Computed values

amorphous organosilicate dielectric (SiCOH) containing one -CH3 group per silicon atom (simulated as Si22C22O33H66), reaction Si-O + H2S → Si-SH + H-O of one molecule with one Si-O bond, precursor complex at one typical site, r(Si–O) = 1.63 Å, first shell of attacked Si: 3 O + 1 C, of leaving O: 2 Si, θ(Si–O–Si) = 133° | r2SCAN+rVV10 (remark: the glass is a bond-switching model) | Bader charge of the attacked Si: 3.15 e | Bader charge of the leaving O: -1.64 e | Bader charge of the molecule's S: 0.04 e | Bader charge of the transferred H: -0.03 e
hydrogenated amorphous silicon carbide (SiC:H) with 42% H (modelled as Si40C44H60), reaction Si-H + HBr → Si-Br + H2 of one molecule with one Si-H bond, at one 1.49 Å bond picked for a low transition state, with the attacked Si bonded to 1 H and 3 C, and the leaving H to 1 Si, at the transition state | r2SCAN+rVV10 (remark: the glass is a bond-switching model) | Bader charge of the attacked Si: 2.67 e | Bader charge of the leaving H: -0.15 e | Bader charge of the molecule's Br: -0.66 e | Bader charge of the transferred H: 0.08 e
hydrogenated amorphous silicon, with 10% H (modelled as H12Si108), reaction Si-H + HBr → Si-Br + H2 of one molecule with one Si-H bond, at one 1.5 Å bond picked as typical, with the attacked Si bonded to H at 1.50, Si at 2.38, Si at 2.39 and Si at 2.41 Å, and the leaving H to 1 Si, with the molecule beside it, before it reacts | r2SCAN+rVV10 (remark: a learned potential made the glass) | Bader charge of the attacked Si: 0.38 e | Bader charge of the leaving H: -0.59 e | Bader charge of the molecule's Br: -0.31 e | Bader charge of the transferred H: 0.21 e
amorphous phase of HfSiO4, reaction Si-O + H2S → Si-SH + H-O of one molecule with one Si-O bond, post-reaction structure for a 1.62 Å scissile bond chosen as representative, where the attacked silicon had 4 O ligands and the leaving oxygen bound 2 Si at 138° to the bond | r2SCAN+rVV10 (remark: a learned potential made the glass; other bonds change too) | Bader charge of the attacked Si: 3.13 e | Bader charge of the leaving O: -1.46 e | Bader charge of the molecule's S: -0.66 e | Bader charge of the transferred H: 0.62 e